1. CuAl2 (I4/mcm), randomly placed Nb atoms on Al sites, 6.2 per 100 lattice sites, or 9% of the Al sites: r2SCAN on PBEsol geometries rough share of the projected density of states at the Fermi level (on Cu) 39 %, rough share of the projected density of states at the Fermi level (on Al) 26 %, rough share of the projected density of states at the Fermi level (on Nb) 35 %